Computed values

Task: estimate the PBE+D3(BJ) result for 1T-NiTe2 (P-3m1) (-1% uniaxial strain parallel to [0001]).
Answer: lowest q = 0 optical phonon frequency ν_opt (minus sign if imaginary) 87.50 1/cm

Q: What does DFT (PBEsol) give for SiGe7 (P-43m) (biaxially strained by +1% in the (110) plane)?
A: The lowest q = 0 optical phonon frequency ν_opt (minus sign if imaginary) is 72.45 1/cm.

Q: What does MACE-MPA-0 (machine-learned potential) give for Cd2ZrSnO6 (P4/mmm)?
A: The lowest q = 0 optical phonon frequency ν_opt (minus sign if imaginary) is -180.6 1/cm.

Q: What does PET-OMAD-S (machine-learned potential) give for ScGa3Al2N6 (P3m1)?
A: The lowest q = 0 optical phonon frequency ν_opt (minus sign if imaginary) is 70.32 1/cm.

Task: estimate the SevenNet-0 (machine-learned potential) result for CrNbC2 (R-3m).
Answer: lowest q = 0 optical phonon frequency ν_opt (minus sign if imaginary) 90.02 1/cm

Q: What does DFT (PBE) give for Al2PSb (R3m) (biaxially strained by +1% in the (0001) plane, cell otherwise fixed)?
A: The lowest q = 0 optical phonon frequency ν_opt (minus sign if imaginary) is 76.36 1/cm.

Q: What does EAM (force field) give for AgCuAl2 (P-6m2) (biaxially strained by -1.5% in the (0001) plane, cell otherwise fixed) (remark: doubtful: it relaxed to a cell whose proportions differ from the given one's by over 8%)?
A: The lowest q = 0 optical phonon frequency ν_opt (minus sign if imaginary) is 58.14 1/cm.

Q: What does PET-OMAD-S (machine-learned potential) give for TaTi3Si4 (Pmmm)?
A: The lowest q = 0 optical phonon frequency ν_opt (minus sign if imaginary) is -40.83 1/cm.

Task: estimate the DFT-LDA result for LuGaO3 (R3c).
Answer: lowest q = 0 optical phonon frequency ν_opt (minus sign if imaginary) 127.8 1/cm, average high-frequency dielectric constant 4.459, direction-averaged n(0) 2.112 and extraordinary minus ordinary refractive index -0.050

Q: What does DFT-LDA give for WMo (Cmmm) (biaxially strained by +1.6% in the (100) plane)?
A: The lowest q = 0 optical phonon frequency ν_opt (minus sign if imaginary) is 141.0 1/cm.

Task: estimate the MACE-MPA-0 (machine-learned potential) result for double perovskite Ba2ZnMoO6.
Answer: lowest q = 0 optical phonon frequency ν_opt (minus sign if imaginary) 94.71 1/cm

Q: What does DFT (PBE) give for Sn3SiC4 (P-43m) (biaxially strained by +2.4% in the (001) plane)?
A: The lowest q = 0 optical phonon frequency ν_opt (minus sign if imaginary) is 136.3 1/cm, the average high-frequency dielectric constant is 9.886 and the direction-averaged n(0) is 3.144.

Q: What does DFT (PBE) give for SnGe2O6 (C222)?
A: The lowest q = 0 optical phonon frequency ν_opt (minus sign if imaginary) is -110.5 1/cm.

Q: What does r2SCAN meta-GGA give for MnSe (P63/mmc) (+1% uniaxial strain along [0001])?
A: The lowest q = 0 optical phonon frequency ν_opt (minus sign if imaginary) is 94.00 1/cm.

Q: What does PET-MAD-S 1.6+D3(BJ) (machine-learned potential) give for Ru4Ge3Pb (R3)?
A: The lowest q = 0 optical phonon frequency ν_opt (minus sign if imaginary) is 91.56 1/cm.

Task: estimate the PET-OMat-S (machine-learned potential) result for Nb2AsP (Cm).
Answer: lowest q = 0 optical phonon frequency ν_opt (minus sign if imaginary) 113.8 1/cm

Q: What does Stillinger-Weber (force field) give for Cd3ZnSe4 (P3m1)?
A: The lowest q = 0 optical phonon frequency ν_opt (minus sign if imaginary) is 46.00 1/cm.

Task: estimate the DFT (PBEsol) result for SnSi3Ge4 (I-42m).
Answer: lowest q = 0 optical phonon frequency ν_opt (minus sign if imaginary) 75.36 1/cm

Q: What does MACE-MPA-0 (machine-learned potential) give for HfNbGe2O8 (I-4)?
A: The lowest q = 0 optical phonon frequency ν_opt (minus sign if imaginary) is 140.9 1/cm.

Task: estimate the DFT (PBEsol) result for cubic perovskite MgSnO3.
Answer: lowest q = 0 optical phonon frequency ν_opt (minus sign if imaginary) -250.0 1/cm

Q: What does DFT (PBEsol) give for Mg2CdZnO4 (P3m1)?
A: The lowest q = 0 optical phonon frequency ν_opt (minus sign if imaginary) is 53.70 1/cm.

Task: estimate the PET-OMat-S (machine-learned potential) result for BaCaSi4 (P-3m1).
Answer: lowest q = 0 optical phonon frequency ν_opt (minus sign if imaginary) 101.2 1/cm

Q: What does SevenNet-0 (machine-learned potential) give for MnAgAl4 (I4/mmm)?
A: The lowest q = 0 optical phonon frequency ν_opt (minus sign if imaginary) is -86.62 1/cm.

Task: estimate the PET-MAD-S 1.6 (machine-learned potential) result for La5Sn3 (P63/mcm).
Answer: lowest q = 0 optical phonon frequency ν_opt (minus sign if imaginary) 15.52 1/cm